Simulation summary

| Compound | Case | Theory | Remark | Result |
|---|---|---|---|---|
| amorphous In-Ga-Zn oxide (In:Ga:Zn = 3:1:1) | O atom (neighbours Ga at 1.82 Å (which has 4 O), In at 2.07 Å (5 O), In at 2.09 Å (6 O)), defect-free, quenched sample 4 | r²SCAN | not checked against measurements; a learned potential made the glass | initial-state O 1s core-level binding energy shift relative to the O average in the defect-free film 0.04 eV |
| InGaZnO₄ (amorphous, low density, 4.75 g/cm³) | O atom (bonded to 1 Ga and 2 Zn; 3.92 Å from the defect) at interstitial H (charge +1; as a hydroxyl; nearest metals Ga at 2.4 Å, Zn at 2.5 Å, Zn at 2.7 Å, Zn at 2.7 Å and Zn at 3.2 Å) | r²SCAN | not checked against measurements; a learned potential made the glass; without the cell's charged background, about 0.2 eV higher per unit of positive charge; with the core hole its sign may differ | initial-state O 1s core-level binding energy shift relative to the O average in the defect-free film 0.23 eV; initial-state contribution to the O 1s binding energy shift, referenced to the same atom with no defect present 0.13 eV |
| a-InGaO (In:Ga = 3:1) | O atom (neighbours In at 2.04 Å (which has 4 O), In at 2.06 Å (5 O), In at 2.09 Å (5 O); 2.54 Å from the defect) at an O vacancy (charge 0; the missing O was bonded to 2 In and 1 Ga; nearest metals Ga at 1.6 Å, In at 2.2 Å, In at 2.6 Å, Ga at 3.0 Å and In at 3.6 Å) | r²SCAN | not checked against measurements; a learned potential made the glass; with the core hole its sign may differ | initial-state O 1s core-level binding energy shift relative to the O average in the defect-free film 0.12 eV; initial-state contribution to the O 1s binding energy shift, referenced to the same atom with no defect present -0.39 eV |